First-principles data

Task: estimate the DFT (PBEsol) result for In2PAs in P-4m2.
Answer: total energy with respect to the R3m-ordered phase -1.273 meV per atom